First-principles data

With DFT-r2SCAN, we obtain for Ti3W2V in P4/mmm (remark: not the ground state; doubtful) a density of states within about 0.2 eV of the Fermi level of 1.795 states/eV per atom.
Calculations on Tl4BiSb3 in I4/mmm (on the lattice of In4BiSb3) with HSE06+D3(BJ) yield a density of states within about 0.2 eV of the Fermi level of 0.442 states/eV per atom.
With SCAN, we obtain for gamma′-TaCo<sub>3</sub> (under biaxial strain of +0.75% in the (001) plane) a density of states within about 0.2 eV of the Fermi level of 0.642 states/eV per atom, a mean Fermi velocity of 3.093 10⁵ m/s, an energy relative to the unstrained cell of 1.861 meV/atom and a mean in-plane stress, positive in tension of 3.252 GPa.
Calculations on Au2SbSn in Pm with HLE17 yield a density of states within about 0.2 eV of the Fermi level of 0.417 states/eV per atom and a mean Fermi velocity of 10.01 10⁵ m/s.
With optB88-vdW, we obtain for In3NAs2 in P3m1 (+3% uniaxial strain along [0001]) a density of states within about 0.2 eV of the Fermi level of 0.154 states/eV per atom.
Calculations on monoclinic ZrSnSe<sub>4</sub> in No. 12 (with the lattice vectors of ZrTiSe<sub>4</sub>) with r2SCAN+rVV10 yield a density of states within about 0.2 eV of the Fermi level of 0.163 states/eV per atom.
With DFT (LDA), we obtain for TiW4 in R-3m (on the lattice of TiTa4) a density of states within about 0.2 eV of the Fermi level of 0.518 states/eV per atom.
Calculations on L12 TiPt<sub>3</sub> with DFT-PBEsol yield a density of states within about 0.2 eV of the Fermi level of 0.424 states/eV per atom and a mean Fermi velocity of 2.593 10⁵ m/s.
Calculations on cubic ScCdNi<sub>4</sub> in No. 216 with DFT-r2SCAN yield a density of states within about 0.2 eV of the Fermi level of 0.633 states/eV per atom.
With rVV10, we obtain for trigonal SnSiC in No. 164 (uniaxial strain ∥ [1-100]: -1.5%) a density of states within about 0.2 eV of the Fermi level of 0.110 states/eV per atom.
Calculations on orthorhombic Sr<sub>2</sub>Cu<sub>2</sub>Ga in No. 71 with rSCAN yield a density of states within about 0.2 eV of the Fermi level of 0.559 states/eV per atom.
Calculations on tetragonal TaMo<sub>5</sub>Pt<sub>2</sub> in No. 115 with DFT-HSE06 yield a density of states within about 0.2 eV of the Fermi level of 0.693 states/eV per atom.
With PBEsol+SOC, we obtain for tetragonal Mg<sub>4</sub>RhNi in No. 97 (remark: doubtful) a density of states within about 0.2 eV of the Fermi level of 0.463 states/eV per atom.
Calculations on Ti<sub>2</sub>CGe MAX phase (ε<sub>biax</sub> = +1.5% in the (10-10) plane, all other strains zero) with DFT-r2SCAN yield a density of states within about 0.2 eV of the Fermi level of 0.408 states/eV per atom, an energy relative to the unstrained cell of 7.474 meV/atom and a mean in-plane stress, positive in tension of 5.718 GPa.
With DFT-r2SCAN, we obtain for cubic IrAgCuGa in No. 216 (with the lattice vectors of IrPdCuGa) a density of states within about 0.2 eV of the Fermi level of 0.336 states/eV per atom, a mean Fermi velocity of 8.014 10⁵ m/s, a Drude plasma energy (mean over directions) of 7.059 eV and a resistivity times mean free path, ρλ (mean over directions) of 8.931 10⁻¹⁶ Ω m².
Calculations on hexagonal SrAuBi in No. 187 with DFT-r2SCAN yield a density of states within about 0.2 eV of the Fermi level of 0.220 states/eV per atom and a mean Fermi velocity of 3.950 10⁵ m/s.
Calculations on hexagonal Ti<sub>2</sub>S in No. 194 with optB88-vdW yield a density of states within about 0.2 eV of the Fermi level of 0.723 states/eV per atom.
With DFT-PBEsol, we obtain for B2 NiAl in Pm-3m (+1.5% shear strain between [110] and [001]) a density of states within about 0.2 eV of the Fermi level of 0.412 states/eV per atom, a mean Fermi velocity of 7.043 10⁵ m/s, an energy relative to the unstrained cell of 1.121 meV/atom and a shear stress of 2.019 GPa.
With DFT (LDA), we obtain for TaPdGe in P-6m2 a density of states within about 0.2 eV of the Fermi level of 0.699 states/eV per atom.
Calculations on TaNbCo6 in Fm-3m (+1% biaxial strain in the (110) plane) with DFT-PBEsol yield a density of states within about 0.2 eV of the Fermi level of 1.009 states/eV per atom, an energy relative to the unstrained cell of 3.898 meV/atom and a mean in-plane stress, positive in tension of 5.260 GPa.
With DFT-r2SCAN, we obtain for Ag4Au4Ge in I4/mmm (remark: doubtful) a density of states within about 0.2 eV of the Fermi level of 0.244 states/eV per atom.
With DFT-HSE06, we obtain for tetragonal Ba<sub>2</sub>SbZnN in No. 123 (remark: doubtful) a density of states within about 0.2 eV of the Fermi level of 0.550 states/eV per atom.
Calculations on tetragonal MgIr<sub>2</sub>Ga in No. 123 (under biaxial strain of -1.5% in the (100) plane) with r2SCAN+rVV10 yield a density of states within about 0.2 eV of the Fermi level of 0.241 states/eV per atom, a mean Fermi velocity of 9.814 10⁵ m/s, an energy relative to the unstrained cell of 8.458 meV/atom and a mean in-plane stress, positive in tension of -6.676 GPa.
With DFT (LDA), we obtain for tetragonal Hf<sub>2</sub>AgIn in No. 123 a density of states within about 0.2 eV of the Fermi level of 0.700 states/eV per atom and a mean Fermi velocity of 4.127 10⁵ m/s.
With OFR2, we obtain for CaF2-type cobalt disilicide (under biaxial strain of +1% in the (001) plane) a density of states within about 0.2 eV of the Fermi level of 0.345 states/eV per atom, a mean Fermi velocity of 7.396 10⁵ m/s, an energy relative to the unstrained cell of 1.591 meV/atom and a mean in-plane stress, positive in tension of 2.271 GPa.
Calculations on orthorhombic NbPt in No. 38 (uniaxial strain ∥ [001]: -0.5%) with DFT-r2SCAN yield a density of states within about 0.2 eV of the Fermi level of 0.870 states/eV per atom.
With DFT (LDA), we obtain for tetragonal Ba<sub>2</sub>ZnAl<sub>7</sub> in No. 115 (remark: doubtful) a density of states within about 0.2 eV of the Fermi level of 0.311 states/eV per atom.
With HSEsol, we obtain for hexagonal Nb<sub>4</sub>TaC<sub>2</sub>N<sub>3</sub> in No. 187 a density of states within about 0.2 eV of the Fermi level of 0.319 states/eV per atom.
Calculations on monoclinic TiMoGe<sub>4</sub> in No. 12 with DFT-PBEsol yield a density of states within about 0.2 eV of the Fermi level of 0.350 states/eV per atom, a Drude plasma energy (mean over directions) of 4.625 eV and a resistivity times mean free path, ρλ (mean over directions) of 14.69 10⁻¹⁶ Ω m².
Calculations on hexagonal MgSn in No. 187 (with the lattice vectors of InSn) with PBEsol+D3(BJ) yield a density of states within about 0.2 eV of the Fermi level of 0.467 states/eV per atom.
Calculations on L21 FeCo<sub>2</sub>Ge with DFT (LDA) yield a density of states within about 0.2 eV of the Fermi level of 1.491 states/eV per atom, a mean Fermi velocity of 1.836 10⁵ m/s, a spin polarisation near the Fermi level of -71.62 % and a largest spin moment on one atom of 2.549 μB.
Calculations on tetragonal La<sub>2</sub>NiP<sub>2</sub> in No. 139 (under biaxial strain of +3% in the (100) plane) with DFT-r2SCAN yield a density of states within about 0.2 eV of the Fermi level of 0.267 states/eV per atom, an energy relative to the unstrained cell of 17.27 meV/atom and a mean in-plane stress, positive in tension of 3.599 GPa.